Crystal; Space group; System; Theory; Calculated VBM–CBM gap [eV]; observed
orthorhombic Al6Mn; -; -0.75% uniaxial strain parallel to [001]; HSE06; 0.00; unstrained Al6Mn (Cmcm): band gap = 0 eV (metallic, no gap)
GeS2 (germanium(IV) sulfide); P42/nmc; under 4 GPa; r²SCAN50; 5.19; GeS2 (phase not stated) at ambient pressure: band gap = 3.4 eV
C9H8BrNO2; P-1; at 6 GPa; HSE06+D3; 2.29; -
Zr4S5Se2Te; P3m1; under 6 GPa; rev-vdW-DF2; 0.00; -
CdGa2Te4 (cadmium gallium telluride); P-42m; in the MgGa2Te4 lattice; HSE06; 1.37; -
Mg2Pb3S5; I4/mmm; in the Pb3Cd2S5 lattice; HSE06; 1.29; -
CoY; P63/mmc; -; HSE06; 0.00; -
Sn2HgBeAs4; I-4; -; PBEsol+D3; 0.00; -